Calculations on NaNCO (space group R3m) (-2% biaxial strain in the (11-20) plane) with AM05 yield an energy relative to the unstrained cell of 2.789 meV/atom and a mean in-plane stress, positive in tension of -1.315 GPa.